Simulation summary

[DFT-PBE] TiTaAl4 in Amm2, (010)-oriented surface, 3.9 Å thick film: surface energy σ = 1.97 J m-2